Simulation summary

With MACE-MPA-0 (machine-learned potential), we obtain for IrCo$_{4}$Rh$_{2}$ (R3m) a VRH shear modulus G of 127.3 GPa, a VRH Young's modulus of 326.4 GPa, an elastic tensor component C$_{11}$ of 465.3 GPa, an elastic tensor component C$_{12}$ of 173.9 GPa, an elastic tensor component C$_{13}$ of 134.8 GPa and an elastic tensor component C$_{33}$ of 429.3 GPa.
With r2SCAN meta-GGA, we obtain for Mg$_{2}$InSbO$_{6}$ (R3) a VRH shear modulus G of 88.97 GPa, a VRH Young's modulus of 227.1 GPa, an elastic tensor component C$_{11}$ of 300.6 GPa, an elastic tensor component C$_{12}$ of 122.6 GPa and an elastic tensor component C$_{13}$ of 101.6 GPa.